| Compound | Space group | System | Functional | Remark | Result |
|---|---|---|---|---|---|
| Mg2Bi2Te5 | No. 164 | - | rVV10 | without LO-TO splitting | ω_max(Γ) 276 cm-1 |
| indium monoselenide | - | 2D sheet, biaxially strained in plane by +4.8% | rSCAN | - | calculated minimum direct band gap 1.097 eV |